crystal & symmetry & system & theory & vacuum work function [eV] \\
\hline
YSnGe (yttrium tin germanide) & #63 & (041) face & DFT-r2SCAN & 4.30 \\